First-principles data

crystal & symmetry & case & functional & remark & quadrupole coupling eQVzz/h of ⁷⁵As [MHz] & net spin on the atom (in its Voronoi cell) [electrons] \\
\hline
zinc-blende GaAs & F-43m & Ga on As's site next to Si on As's site, charge 0, spin 1/2, about C1 symmetry, nucleus: As with 4 Ga at 2.45 to 2.47 Å, 4.01 Å from the atom with the most spin & DD-PBE0 on HSE06 geometries & sensitive to the k-mesh & -27.8 & 0.061 \\